ZrTi2SSe5 (Cm) was studied in r2SCAN+D3(BJ), where its formation energy equals -1.43 eV per atom.
Within SevenNet-0+D3(BJ) (machine-learned potential), Hf2ZrS4Se2 (Cm, monoclinic) is found to have a formation energy of -1.56 eV per atom.
Al5Ni (P4/mmm) was studied in TPSS (remark: doubtful: it includes the strain energy of another functional's geometry), where its formation energy equals -0.21 eV per atom.
Within HSE06 hybrid DFT, Mg2NiCu (P4/mmm, tetragonal) (remark: doubtful: it includes the strain energy of another functional's geometry) is found to have a formation energy of -0.12 eV per atom.
Within DFT-LDA, MoGaOCl4 (C2) (remark: doubtful: it includes the strain energy of another functional's geometry) is found to have a formation energy of -1.22 eV per atom.
Within r2SCAN+D3(BJ)-ATM, YIn4As5 (I-4m2, tetragonal) is found to have a formation energy of -0.52 eV per atom.
SrPtGa2 (R-3m, rhombohedral) was studied in rVV10 (remark: doubtful: it includes the strain energy of another functional's geometry), where its formation energy equals -0.63 eV per atom.
Within MACE-MPA-0 (machine-learned potential), KRuO3 (P21/m) is found to have a formation energy of -1.32 eV per atom.
W2MoGeC4 (P3m1, trigonal) was studied in r2SCAN meta-GGA, where its formation energy equals 0.49 eV per atom.
Within SevenNet-l3i5+D3(BJ) (machine-learned potential), Sc3HF2Br3I3 (Cm, monoclinic) is found to have a formation energy of -2.02 eV per atom.
Ge5C3 (P-4m2) was studied in GGA-PBEsol, where its formation energy equals 1.05 eV per atom.
Within vdW-DF2, V2MoRu (P4/mmm) is found to have a formation energy of -0.25 eV per atom.
WMoN (C2/m, monoclinic) was studied in BLYP (remark: doubtful: it includes the strain energy of another functional's geometry), where its formation energy equals -0.09 eV per atom.
Within HSE06 hybrid DFT, RbTl2NbSe4 (I-42m, tetragonal) is found to have a formation energy of -0.86 eV per atom.
ZrGaIn2 (I4/mmm) was studied in GGA-PBEsol, where its formation energy equals -0.39 eV per atom.
Within r2SCAN meta-GGA, ordered Ta1.75Nb0.25Pt (I4mm, tetragonal) is found to have a formation energy of -0.47 eV per atom.